Calculated properties

Q: What does DFT-PBE give for orthorhombic Hf3Ni2Si3 (space group Cmcm) ((100)-plane biaxial strain: +2.4%)?
A: The calculated band gap is 0.0 eV.